* bare (101̄0) face of AlN, surface Al atom (bonded to 3 N, and to O of the adsorbate; level with the adsorbate-free surface's top heavy atom) beside intact adsorbed HCOOH, at a coverage of 1.08/nm²: PBEsol ΔSCF on r²SCAN+rVV10 geometries (remark: its lab check passed, but had no case like this; at best metastable, as a reacted form is lower) binding energy offset of the aluminum 2p3/2 photoemission peak from the substrate's own peak 0.50 eV
* bare (110) face of NiAl, Al atom (bonded to 3 Cl, and to Ni of the surface) of intact adsorbed AlCl3, at a coverage of 1.08/nm²: r²SCAN ΔSCF on r²SCAN+rVV10 geometries (remark: not checked against measurements) EB(Al 2p3/2) + Φ(adsorbate-free surface) − EB(Al 2p3/2 of Al bonded to 3 Cl in gas-phase AlCl₃) -3.87 eV, Al 2p3/2 BE shift due to initial-state effects, relative to Al with bonds to 3 Cl in AlCl₃ vapor, with the adsorbate-free surface's WF added -1.00 eV, screening contribution to the Al 2p3/2 binding energy shift with respect to Al bound to 3 Cl in gaseous AlCl₃, with the work function of the adsorbate-free surface added -2.87 eV